DFT results

## Sn5S4Se6 (P3m1), Sb substituting for Sn (site 4 of 5), 1 in 15
r2SCAN+D3(BJ) results
remark: doubtful
net μ$_{spin}$ per cell: 0.125 μB
largest atomic spin magnetic moment: 0.019 μB

## Cu$_{3}$BaO$_{4}$ (Cmmm), substitutional Lu impurity at the Ba site, 1 in 4
r2SCAN results
remark: doubtful: the moment doesn't fit the electron count, so bands are partly filled on this k-mesh
net μ$_{spin}$ per cell: 3.895 μB
largest atomic spin magnetic moment: 0.558 μB

## ReSTe (I-4m2), substitutional Ru impurity at the Re site, 1 in 8
mTASK results
net μ$_{spin}$ per cell: 1.007 μB
largest atomic spin magnetic moment: 0.438 μB

## Sn$_{2}$Mg$_{2}$P$_{3}$As (C2), substitutional Ge impurity at the P site (site 1 of 2), 1 in 12
r2SCAN results
net μ$_{spin}$ per cell: 1 μB
largest atomic spin magnetic moment: 0.334 μB

## rock-salt neptunium nitride, substitutional Ti impurity at the Np site, 1 in 16
HSE06 results
net μ$_{spin}$ per cell: 50.52 μB
largest atomic spin magnetic moment: 2.882 μB

## Pb$_{3}$MgSe$_{2}$Te$_{2}$ (R3m), substitutional Sb impurity at the Se site (next to 3 Mg and 3 Pb), 1 in 8
optB88-vdW results
remark: doubtful
net μ$_{spin}$ per cell: 0.310 μB
largest atomic spin magnetic moment: 0.045 μB

## Mg2CdSe3 (Cc), As substituting for Se (site 3 of 3), 16.7% As
r2SCAN results
remark: doubtful: the moment doesn't fit the electron count, so bands are partly filled on this k-mesh
net μ$_{spin}$ per cell: 0.527 μB
largest atomic spin magnetic moment: 0.214 μB

## ScAl2B3N6 (Cm), Ge substituting for Al (site 2 of 2), 1 in 6
r2SCAN+rVV10 results
net μ$_{spin}$ per cell: 1 μB
largest atomic spin magnetic moment: 0.183 μB

## Au$_{2}$MgF$_{8}$ (P2$_{1}$/c), substitutional Ag impurity at the Mg site, 1 in 4
r2SCAN+D4 results
net μ$_{spin}$ per cell: 1 μB
largest atomic spin magnetic moment: 0.561 μB

## NiMnF$_{6}$ (R-3), neutral Mn-on-Ni antisite, 32-atom cell
EV93 results
net μ$_{spin}$ per cell: 23 μB
largest atomic spin magnetic moment: 4.122 μB

## Ga$_{4}$In$_{3}$PAs$_{6}$ (P1), neutral vacancy on the Ga sublattice (site 4 of 4), 28-atom cell
PBEsol results
remark: doubtful
net μ$_{spin}$ per cell: 0.322 μB
largest atomic spin magnetic moment: 0.035 μB

## Bi$_{2}$MgTe$_{4}$, substitutional Zr impurity at the Bi site in a sheet, 1 in 8
r2SCAN+rVV10 results
remark: doubtful
net μ$_{spin}$ per cell: 0.932 μB

## NbCo$_{3}$Li$_{2}$O$_{8}$ (P6$_{3}$mc), substitutional Ni impurity at the Co site, 1 in 6
PBEsol results
net μ$_{spin}$ per cell: 1 μB
largest atomic spin magnetic moment: 0.821 μB

## Al$_{5}$GaAs$_{4}$Sb$_{2}$ (P3m1), substitutional Pb impurity at the Al site (site 2 of 5), 1 in 20
r2SCAN results
remark: doubtful: the moment doesn't fit the electron count, so bands are partly filled on this k-mesh
net μ$_{spin}$ per cell: 0.556 μB
largest atomic spin magnetic moment: 0.065 μB

## Cs$_{2}$TeO$_{2}$F$_{4}$ (C2/m), substitutional Cl impurity at the O site, 1 in 8
r2SCAN+D3(BJ)-ATM results
net μ$_{spin}$ per cell: 1 μB
largest atomic spin magnetic moment: 0.254 μB

## In7GaSe6S2 (P3m1), Pb substituting for In (site 2 of 7), 1 in 21
r2SCAN+D3(BJ) results
net μ$_{spin}$ per cell: 1 μB
largest atomic spin magnetic moment: 0.127 μB

## cubic STO, substitutional Mg impurity at the Ti site, 1 in 7
PBEsol results
remark: doubtful: the moment doesn't fit the electron count, so bands are partly filled on this k-mesh
net μ$_{spin}$ per cell: 0.845 μB
largest atomic spin magnetic moment: 0.039 μB

## TaInNi$_{2}$O$_{6}$ (R3), substitutional S impurity at the O site (site 1 of 2), 1 in 24
PBEsol results
net μ$_{spin}$ per cell: 0.000 μB
largest atomic spin magnetic moment: 1.414 μB

## V$_{2}$UO$_{6}$ (P-31m), neutral H at an interstitial site, 27-atom cell
HSE06 results
net μ$_{spin}$ per cell: 13 μB
largest atomic spin magnetic moment: 1.392 μB

## 2H-NbSe2 (P63/mmc), Ru substituting for Nb, 1 in 8
r2SCAN+D3(BJ) results
remark: doubtful: a missing or small moment may come from starting with too little spin, or none
net μ$_{spin}$ per cell: 0.004 μB
largest atomic spin magnetic moment: 0.002 μB

## ZnMoO4 (P2/c), Mg substituting for Mo, 1 in 4
PBEsol+SOC results
net μ$_{spin}$ per cell: 3.999 μB
largest atomic spin magnetic moment: 0.673 μB
maximum magnitude of the site-projected orbital moment: 0.011 μB

## Bi$_{2}$SrO$_{4}$ (C2/m), substitutional Pd impurity at the Bi site (site 2 of 2), 1 in 8
r2SCAN+rVV10 results
net μ$_{spin}$ per cell: 1 μB
largest atomic spin magnetic moment: 0.396 μB

## wolframite-type MgWO4 (P2/c), As substituting for W, 1 in 8
r2SCAN results
net μ$_{spin}$ per cell: 1 μB
largest atomic spin magnetic moment: 0.361 μB

## wolframite-type gallium tantalate, substitutional Y impurity at the Ta site, 1 in 4
PBEsol results
net μ$_{spin}$ per cell: 2 μB
largest atomic spin magnetic moment: 0.229 μB